DFT results

AM05 run on Cd1 Te6 Zn5 (P31m, #157) finished: mean electron mass = 0.09 electron masses
r2SCAN+rVV10 run on antimony orthophosphate (Cmcm, #63) finished: mean electron mass = 0.68 electron masses
WC run on Ga3AlN3P (R3m) (remark: doubtful: the gap is so narrow that the bands may be inverted) finished: mean electron mass = 0.21 electron masses
PBEsol run on Ga2 In3 N8 Sc3 (P2/m, #10) finished: mean electron mass = 0.20 electron masses
GLLB-SC run on Ca1 Mg1 Se2 (R3m, #160) finished: mean electron mass = 0.73 electron masses
PBEsol run on YGaSi2O7 (C2) finished: mean electron mass = 0.45 electron masses
r2SCAN run on Ba2 Cd1 H6 (P-3m1, #164) finished: mean electron mass = 0.37 electron masses
r2SCAN run on K1 Nb1 S2 (P-6m2, #187) (remark: doubtful) finished: mean electron mass = 0.92 electron masses